compound & space group & case & method & remark & result \\
\hline
CaEuAl8 & Cmmm & - & PBE+U & doubtful & mean density of states in a window of roughly ±0.2 eV centred on EF 0.293 states/eV per atom; spin polarisation near the Fermi level 6.84 % \\
Sr2Ti2Sb2OF2 & I4/mmm & +0.5% biaxial strain in the (001) plane & GGA-PBE & - & relative change in the (001) interplanar spacing -0.538 % \\
ScBN2 & Pmma & - & rev-vdW-DF2 & - & me* 0.32 m_e \\
B1 cesium bromide & - & - & r²SCAN & - & volume per atom 49.0 Å³/atom \\
ordered Hf0.25Ti0.75Si & Pmmm & +4.5% biaxial strain in the (001) plane & GGA-PBEsol & - & mean density of states in a window of roughly ±0.2 eV centred on EF 0.609 states/eV per atom; strain energy per atom 31.08 meV/atom; mean biaxial stress (tension positive) 6.935 GPa \\
LaAgO3 & Pm-3m & - & GGA-PBEsol & doubtful & mean density of states in a window of roughly ±0.2 eV centred on EF 0.174 states/eV per atom \\
ordered Hf0.6Zr0.4N & I4/mmm & +4.5% shear strain between [100] and [001] & MACE-MPA-0 (machine-learned potential) & - & strain energy per atom 7.845 meV/atom; stress in shear 4.748 GPa \\
LaRu3SiSb & P-6m2 & +1.6% uniaxial strain along [1-100] & GGA-PBEsol & - & mean transverse normal strain -0.462 % \\